Q: What does TASK on r2SCAN geometries give for vanadium-doped R3m InGaZnO₄ with a dopant concentration of 1.4×10²¹ cm⁻³ (11.1% of the zinc sites) (crystal with Ga and Zn in separate layers, periodic array of neutral dopants, at the undoped r2SCAN lattice, no spin-orbit coupling) (remark: not checked against measurements)?
A: The mean energy of the minority-spin V d level in the conduction band relative to the VBM is 6.01 eV, the bottom of the minority-spin vanadium d level in the conduction band above the valence band edge is 5.80 eV, the maximum energy of the minority-spin V d level within the conduction band above the VBM is 6.31 eV, the occupancy of the minority-spin V d level in the conduction band is 0.0 % and the minority-spin V d conduction-band level weight on V is 66 %.